Simulation summary

When CdIn2F4 (I4/mmm) (ε_biax = +1.2% in the (001) plane) is calculated with r2SCAN+rVV10, the frequency of the lowest Γ-point optical mode (negative values denote imaginary frequencies) is 61.00 cm^-1. When Mo2SSeTe2 (R3m) is calculated with DFT (LDA), the frequency of the lowest Γ-point optical mode (negative values denote imaginary frequencies) is 30.41 cm^-1. We ran rVV10 on In2S2BrI (Cm) and found that its frequency of the lowest Γ-point optical mode (negative values denote imaginary frequencies) is 27.71 cm^-1. When GaInSe2I2 (Cm) (ε_biax = -1.5% in the (010) plane) is calculated with rVV10, the frequency of the lowest Γ-point optical mode (negative values denote imaginary frequencies) is 29.54 cm^-1.